Computed values

When SrFeGe2 (P21/m) is calculated with r2SCAN, the calculated band gap is 0.00 eV.